DFT results

crystal	system	method	remark	thermodynamic energy threshold E_thr at 0 K [eV]
gas-phase DEA reaction CoOBr + e⁻ → CoO⁻ + Br	-	PBE0-D3(BJ)//ωB97X-D3(BJ)	not checked against measurements; a ground state's spin is unsure	2.00
gas-phase DEA reaction AlFCl + e⁻ → AlCl⁻ + F	-	r2SCAN-D4//ωB97X-D3(BJ)	not checked against measurements	4.58
gas-phase dissociative ionization e⁻ + Hf(NEtMe)2 → Hf(NEtMe) + NEtMe⁺ (rearranged) + 2 e⁻	-	PBE0-D3(BJ)//ωB97X-D3(BJ)	not checked against measurements	8.96
the gas-phase dissociative electron attachment e⁻ + Sb(OH)3 → Sb(OH)2⁻ + OH	-	B2GP-PLYP-D3(BJ)//ωB97X-D3(BJ)	not checked against measurements	2.82
gas-phase dissociative electron attachment e⁻ + MoCl(OEt) → MoCl + OEt⁻	-	r2SCAN-D4//ωB97X-D3(BJ)	not checked against measurements	1.96
gas-phase dissociative ionization e⁻ + Ir(acac)(cod) → Ir(cod)⁺ + acac + 2 e⁻	acac: acetylacetonato, cod: 1,5-cyclooctadiene	r2SCAN-D4//ωB97X-D3(BJ)	not checked against measurements	10.96
the gas-phase dissociative electron attachment e⁻ + GeCl2(OEt) → GeCl(OEt)⁻ + Cl	-	B2GP-PLYP-D3(BJ)//ωB97X-D3(BJ)	not checked against measurements	1.05
SiHFI + H⁻ channel of DEA to gaseous SiH2FI	-	r2SCAN-D4//ωB97X-D3(BJ)	not checked against measurements	2.99
PtF(g) + e⁻ → Pt(g) + F⁻(g)	-	CCSD(T)//ωB97X-D3(BJ)	not checked against measurements; a ground state's spin is unsure	0.11
gas-phase dissociative attachment (e + SnCl2(NH2)2 → NH2⁻ + SnCl2(NH2))	-	B2GP-PLYP-D3(BJ)//ωB97X-D3(BJ)	not checked against measurements	2.35
electron-impact cracking of Ge(SH)2 gas to Ge(SH)⁺ + SH + 2e⁻	-	ωB97M-V//ωB97X-D3(BJ)	not checked against measurements	10.50
gas-phase DEA pathway of FeBr2(CO) with FeBr2⁻ as the ionic fragment and CO as the neutral fragment	-	r2SCAN-D4//ωB97X-D3(BJ)	not checked against measurements	-1.38
gas-phase dipolar dissociation e⁻ + TaF → Ta⁺ + F⁻ + e⁻	-	ωB97M-V//ωB97X-D3(BJ)	not checked against measurements; an atom's spin-orbit lowering may be too small	10.29
the gas-phase ion-pair formation e⁻ + Ga(OH)3 → Ga(OH)2⁺ + OH⁻ + e⁻	-	ωB97M-V//ωB97X-D3(BJ)	not checked against measurements	10.36
the gas-phase dissociative ionization e⁻ + SeO(OH)2 → Se(OH)2 + O⁺ + 2 e⁻	-	ωB97M-V//ωB97X-D3(BJ)	not checked against measurements	17.82
dissociative ionization of gas-phase SnCl2I by electron impact to give SnClI⁺ + Cl + 2e⁻	-	CCSD(T)//ωB97X-D3(BJ)	not checked against measurements	11.17